Calculations on In on Al's site in zinc-blende AlP (space group F-43m) (neutral) with HSE06 yield an isotropic on-site force constant of In of 10.4 eV/Å².

With PBEsol, we obtain for cubic In$_{2}$O$_{3}$ (In position, site symmetry S$_{6}$) a smallest eigenvalue of the on-site force-constant matrix of In of 9.8 eV/Å², a middle eigenvalue of the on-site force-constant matrix of In of 18.2 eV/Å² and an on-site IFC of In (stiffest axis) of 18.2 eV/Å².